(Zn, Si) co-doped layered hexagonal GaN with 8.33% Zn and 8.33% Si on the cation sites, layers held flat, film constrained in plane to the (0001) net of the wurtzite phase, equibiaxial strain 0%, alloy modeled by one Ga40Zn4Si4N48 SQS by HSE06 on r2SCAN+rVV10 geometries (remark: this method missed its lab check) => calculated band gap (counting any defect levels) 2.97 eV
hexagonal gallium mononitride, pair made of a substitutional Li impurity at the Ga site and the H interstitial, charge 0, spin 1/2, about Cs symmetry, nucleus: Ga with 4 N at 1.93 to 1.98 Å and 1 Li at 2.69 Å, 1.98 Å from the atom with the most spin by HSE06 (remark: the isotropic part lacks core polarization) => isotropic ⁶⁹Ga hyperfine coupling a -94.3 MHz, axial ⁶⁹Ga hyperfine coupling b (A∥ = a + 2b) 2.63 MHz
Cu (Fm-3m), cleavage through a sheet of Sn on Cu sites in the (111) plane, 18.09 Sn per nm² or 1 per primitive cell of the plane, neutral cell, cut between atomic planes 2.06 Å apart by RPBE on rescaled r2SCAN geometries (remark: not checked against measurements) => relaxed work of separation (both faces together) 0.811 J/m²
gas-phase TS for protolytic formation of SiF4 from SiF3CH3 and HF with release of CH4, S = 0 pathway by ωB97X-D3(BJ) => magnitude of the imaginary frequency 966 cm-1, Si-H distance (additional bond between the two reactants) 1.79 Å, Si-H Mayer bond order (additional bond between the two reactants) 0.15, total Hirshfeld charge on the first reactant's atoms 0.03 e
transition state of the gas-phase silylation MoCp2Cl2 + SiH4 → Mo(SiH3)CpCl2 + CpH, via the spin-triplet route by ωB97X-D3(BJ) => H-C distance (forming bond) 1.52 Å, H-C Mayer bond order (forming bond) 0.23
a-WO3, reaction W-O + H2O → W-OH + H-O of one molecule with one W-O bond, initial structure without the molecule, one site selected for a low TS, d(W–O) = 1.76 Å, ∠W–O–W = 126°, neighbors: 5 O (attacked W), 2 W (leaving O) by r2SCAN+rVV10 (remark: a learned potential made the glass; its cells are open ones, with large voids) => Bader charge of the attacked W 2.94 e, Bader charge of the leaving O -1.01 e
alpha-cristobalite SiO2 (101) surface carrying 4.9 × 10¹⁴ single silanols/cm², band of the Si-O stretch of OH bonded to Hf and Si (one mode per cell) at the reacting site after the step O-HfCl2(OH)* + H2O → O-HfCl(OH)2* + HCl (earlier: HfCl4 binds at O-H and loses Cl as HCl, then H2O replaces the grafted group's Cl with OH, releasing HCl), cell covering 1.6 square nanometres by PBEsol (remark: not checked against measurements; the product may have lower forms; rough, from few k-points) => infrared intensity (per cell, summed over both in-plane directions) 190 km/mol
diamond-cubic germanium, pair made of a substitutional Al dopant and a substitutional S dopant, at the measured lattice, charge 0, spin 1/2, about C3v symmetry, nucleus: Ge with 4 Ge at 2.45 Å, 6.1 Å from the atom with the most spin, mean of 6 alike by PBEsol on HSE06 geometries (remark: the cell is far too small for this state; sensitive to the k-mesh) => net spin on the atom (in its Voronoi cell) 0.012 electrons
migration of atomic nitrogen into the Al-terminated (001) face of θ-phase CuAl2, 7 N adatoms per cell (9.6 per nm²), the least tightly bound one going from its lowest-energy adsorbed state to its lowest-energy absorbed state up to 2.15 Å deep, the rest staying on the surface by r2SCAN+rVV10 on rescaled rev-vdW-DF2 geometries (remark: not checked against measurements; the layer reconstructs the surface, and other reconstructions may be lower; metastable, as a structure with another adatom moved lies lower; a whole plane shifted sideways, so it may depend on the slab's size; a lower route may have been missed; a lower minimum on the outer side makes the barrier from there higher; not the effective barrier, as the route passes a lower minimum that would trap the atom) => energy of the saddle point relative to the starting site (without zero-point energy) 0.49 eV
bare Ru(0001), band of the W-F stretch of F bonded to Ru and W (the higher in wavenumber of 2 such; one mode per cell) at the reacting site before the step WF5* → WF4* + F* (earlier: WF6 dissociates at its bond to F), 1.0 nm² cell by r2SCAN+rVV10 => mean length of the stretching bonds 2.021 Å, Cartesian force constant between the bond's two atoms (along the bond) 7.7 eV/Å², share of the named motion in the band 63 %
amorphous 1:2:1 indium-gallium-zinc oxide, O atom (bonded to 2 In, 1 Ga and 1 Zn; 3.38 Å from the defect) at interstitial H (charge +1; as a hydroxyl; nearest metals In at 2.6 Å, Zn at 2.7 Å, In at 2.8 Å, Zn at 2.9 Å and In at 3.0 Å) by HSE06 on r2SCAN geometries (remark: such values missed their lab check; a learned potential made the glass) => quadrupole coupling C_Q of ¹⁷O 2.61 MHz
4H-carborundum, pair made of a substitutional Mg impurity at the Si site and the H interstitial, at the k site of Si, total magnetic moment 1 μ_B for q = 0 and 0 μ_B for q = -1 by HISS (remark: such values missed their lab check) => emission width at 0 K (electron capture at charge 0) 0.45 eV